Calculated properties

| Compound | Functional | Remark | log10 of the upper-bound first-order rate constant (s⁻¹) in the high-pressure limit at 200 °C | log10 of the upper-bound first-order rate constant (s⁻¹) in the high-pressure limit at 300 °C | log10 of the upper-bound first-order rate constant (s⁻¹) in the high-pressure limit at 400 °C |
|---|---|---|---|---|---|
| the gas-phase reaction Hf(OMe)3(OSiMe3) → Hf(OMe)3 + OSiMe3 | a collision-limit estimate on ωB97M(2)//PBE0-D3(BJ) | not checked against measurements | -42.8 | -31.7 | -23.9 |